| Crystal | Symmetry | Theory | DOS near E_F (about ±0.4 eV) [states/eV per atom] | Shear modulus (VRH average) [GPa] | Hill Young's modulus E_H [GPa] | Second-order elastic constant C11 [GPa] | Second-order elastic constant C12 [GPa] | Second-order elastic constant C13 [GPa] |
|---|---|---|---|---|---|---|---|---|
| Ir3Ca5O12 | P-62m, #189 | PBEsol | 0.517 | 69.21 | 177.0 | 204.5 | 86.65 | 68.41 |